[r2SCAN+D3(BJ)] WSeS (C2/m, monoclinic), sheet, 1 layer: cleavage energy = 0.45 J/m2
[DFT (PBE)] CaS (I4/mmm), neutral S vacancy, under -1.5% of biaxial strain in the (001) plane, 32-atom cell: mean outward shift of the defect site's first shell of neighbours = -0.016 Å, largest shift of a host atom = 0.026 Å
[DFT (r2SCAN)] antifluorite Li₂S (Fm3̄m, cubic), (110) surface, 10.1 Å film (remark: doubtful): shortest distance between two atoms = 2.374 Å
[DFT (PBE)] Ga3PAs2 (P3m1), neutral As vacancy (site 2 of 2), under +0.5% of biaxial strain in the (0001) plane ({111} on the underlying cubic axes), 24-atom cell (remark: doubtful): net spin moment of the cell = 0.333 μB, largest spin moment on one atom = 0.039 μB
[DFT (PBEsol)] Pb₄S₃Se (R3̄m, rhombohedral), (112̄0) surface, 6.3 Å film: work function = 4.27 eV
[PBE+D3] B1 MgO, (110) surface, 10.5 Å film (remark: doubtful: it includes the strain energy of another functional's geometry): surface energy = 2.57 J/m2 [measured: MgO (Fm-3m): mean surface energy = 1.04 J/m² (powder, heat of solution)]
[MACE-MPA-0+D3(BJ) (machine-learned potential)] Ga4TeSe2S (P3m1), Sb substituting for Se (site 1 of 2), 1 in 8: substitution energy = 1.58 eV
[r2SCAN+rVV10] NiBr₂ (R3̄m, rhombohedral), sheet, 1 layer: cleavage energy = 0.23 J/m2
[PBE+D3(BJ)] InGaAl₂O₆ (R3, rhombohedral), neutral In-on-Ga antisite (In_Ga), 40-atom cell: computed widest gap near the Fermi level = 3.090 eV, computed gap between filled and empty levels = 3.090 eV
[DFT (PBEsol)] V₂TaMoC₄ (C2/m, monoclinic): elastic Debye temperature = 739.5 K
[DFT (PBEsol)] Al₂AsBi (R3m, rhombohedral), (112̄0) surface, 6.4 Å film: surface energy = 0.56 J/m2
[DFT (PBEsol)] TcO₂ (P2₁/c, monoclinic), (010) surface, 7.1 Å film: surface energy = 1.82 J/m2
[PET-OMAD-S+D3(BJ) (machine-learned potential)] Sn₄SSe₇ (Pm, monoclinic), sheet, 2 layers: cleavage energy = 0.61 J/m2
[MACE-MPA-0 (machine-learned potential)] ZrTi₂FeNi₂ (P2₁/m, monoclinic) (remark: doubtful): volume = 14.5 Å³/atom
[DFT (r2SCAN)] NbWAlC (P6̄m2, hexagonal), N dopant on a C site (N_C), 1 in 8: density of states within about 0.4 eV of the Fermi level = 0.457 states/eV per atom
[DFT (r2SCAN)] W5S6Se4 (Cm), neutral Se-on-S antisite (site 4 of 6), 30-atom cell: computed widest gap near the Fermi level = 0.982 eV, computed gap between filled and empty levels = 0.982 eV